DFT results

crystal & system & functional & remark & net magnetic moment (spin only) in charge state +1 [μB] \\
\hline
C on Si's site with added H near the interface of nitrided SiO2 on 4H-SiC(11-20) & 2.3 Å into the 4H-SiC from interface 1 & hybrid DFT (HSE06) & one site in one model; the passivant doesn't stay bonded at the defect & 0.00 \\